a-InGaZnO (In:Ga:Zn = 1:3:6), Zn atom (bonded to 4 O at 1.97 to 2.11 Å), defect-free, quenched sample 4 by HSE06 on r2SCAN geometries (remark: such values missed their lab check; a learned potential made the glass) -> C_Q (e²qQ/h) of ⁶⁷Zn 43.4 MHz
α-Al2O3 in R-3c, C on Al's site next to F on O's site, charge 0, C1 symmetry, atom: the defect's F, with 3 Al as neighbours by r2SCAN meta-GGA -> Einstein frequency along the stiffest axis (all other atoms fixed) 476 cm^-1, ν̃_E (intermediate-stiffness axis, all other atoms fixed) 370 cm^-1, Einstein wavenumber along the softest principal axis (all other atoms fixed) 301 cm^-1
gaseous Si(CF3), name: (trifluoromethyl)silicon by ωB97M-V//ωB97X-D3(BJ) -> ground-state 2S + 1 value 2
a-InGaZnO (In:Ga:Zn = 5:1:6), Zn atom (bonded to 3 O; 2.76 Å from the defect) at an O vacancy holding two H (charge +2; as one H on metal and a hydroxyl; the missing O was bonded to 1 In and 3 Zn; nearest metals Zn at 1.8 Å, In at 2.0 Å, Zn at 2.4 Å, Zn at 2.4 Å and In at 3.6 Å) by r2SCAN meta-GGA (remark: such values missed their lab check; a learned potential made the glass; includes a lasting rearrangement of the glass) -> C_Q (e²qQ/h) of ⁶⁷Zn 53.3 MHz, η (EFG) 0.34
aqueous conversion of [Zn(C2O4)(H2O)4] (octahedral, singlet, ligand bound by 2 carboxyl O) to [Zn(C2O4)(H2O)3] (trigonal bipyramidal, singlet, ligand bound by 2 carboxyl O), balanced by liquid water; ligand, in any protonation state: oxalate by r2SCAN-D4/SMD//B3LYP-D4 with no outer waters (remark: not checked against measurements) -> ΔG° at 25 °C 4.0 kJ/mol
the gas-phase reaction [RhCl(CO)2]2 → 2 RhCl(CO)2 by ωB97M-V//PBE0-D3(BJ) (remark: not checked against measurements) -> dissociation enthalpy (T = 298 K) 247.8 kJ/mol, Δ_rG (298 K, 1 bar) 186 kJ/mol, Δ_rG (500 K, 1 bar) 142 kJ/mol, Δ_rG (700 K, 1 bar) 99 kJ/mol
pristine Ru(0001), inhibitor layer of 1,2,4-triazole (bound by triazole → C2H3N3*), 1.57 nm² cell by optB88-vdW//r2SCAN+rVV10 (remark: r2SCAN+rVV10 missed its lab check on layers' densities and losses) -> full-layer coverage, until sites run out or further molecules gain over 1.6 eV less than the first 4.4 molecules per nm²
amorphous SiO2 with an amorphous HfO2 overlayer, Si atom (bonded to 4 O at 1.58 to 1.63 Å; 3.4 Å from the defect's centre; 1.5 Å into the amorphous SiO2 from the interface) at Ti on Hf's site (charge 0; 0.4 Å into the amorphous HfO2 from the interface) in a stack by PBEsol ΔSCF on HSE06 geometries (remark: atoms' shifts narrowly missed their lab check; one small model of the interface; the frozen core made Si's shifts 12% too large in test molecules) -> Si 2p CLS vs. the same atom with the defect absent -0.15 eV, initial-state component of the Si 2p CLS vs. the same atom in the defect-free cell -0.10 eV, ΔE_B^final(Si 2p), screening term only, vs. the same atom without the defect -0.05 eV